Calculated properties

intermediate in the gas-phase formation of CoH3(PF3)3 from CoH(PF3)3 and H2 via oxidative addition, in the singlet state, with the new bonds and those yet to be cleaved / ωB97X-V / length of the H-H bond cleaved in the reaction: 0.88 Å / MBO(H–H), bond broken by the reaction: 0.63 / Co-H internuclear distance for the bond formed in going from reactants to products: 1.59 Å / Mayer bond order (MBO) of the Co–H bond created during the reaction: 0.36
reactant complex of the gas-phase protolysis WHCp2Cl + HCl → WCp2Cl2 + H2, spin multiplicity 1 / ωB97X-D3(BJ) / interatomic distance for the H-H bond made in the reaction: 2.67 Å / MBO(H–H) for the bond made in the reaction: 0.00
transition state of the gas-phase addition W((CH3)3CN)2(N(CH3)2)2 + H2 → WH((CH3)3CNH)((CH3)3CN)(N(CH3)2)2, reaction path with 2S+1 = 1 / ωB97X-D3(BJ) / length of the breaking H–H bond: 1.07 Å / Mayer bond order for the hydrogen–hydrogen bond being cleaved: 0.39 / forming W–H bond length: 1.96 Å / Mayer bond order of the forming W-H bond: 0.54 / forming H–N bond length: 1.35 Å / Mayer bond order of the forming H-N bond: 0.31
transition state of the gas-phase protolysis TaH(NH2)2Cp2 + NH3 → Ta(NH2)3Cp2 + H2, reaction path with 2S+1 = 1 / ωB97X-D3(BJ) / H–H distance of the bond being formed: 0.96 Å / Mayer bond order of the forming H-H bond: 0.50